Simulation summary

At the TASK on r2SCAN geometries level, rutile-phase GeO<sub>2</sub> (space group P42/mnm) with 2.08% of the Ge atoms replaced by Mo (7.5×10²⁰ cm⁻³) (periodically doped with neutral impurities, r2SCAN cell parameters from before doping, excluding SOC) (remark: not checked against measurements) shows a molybdenum character of the conduction band edge of 0.3 % and a CBM exchange splitting ΔE<sub>ex</sub> (minority − majority) of 0.012 eV.